First-principles data

[RPBE//rev-vdW-DF2] the reaction Ru(MeCp)2* → Ru(MeCp)* + (MeCp)* on Ru(0001) precovered with 7.5 O per nm², 1.59 nm² cell (remark: the clean surface was searched harder than the layer; DFT didn't follow the whole path; the clean surface's value is doubtful): energy of the transition state less that on the clean surface, both relative to the gas = 0.63 eV
[r2SCAN+rVV10//rev-vdW-DF2] the reaction CH3OH* → CH2OH* + H* on Rh(111) precovered with 1.9 (EtCp) per nm², 1.57 nm² cell (remark: the same calculation in rev-vdW-DF2 missed its lab check on clean surfaces' barriers; the slab's lower magnetic state isn't used; it binds differently on the clean surface; the clean surface's cell may differ in width): energy of the transition state less that on the clean surface, both relative to the gas = 0.37 eV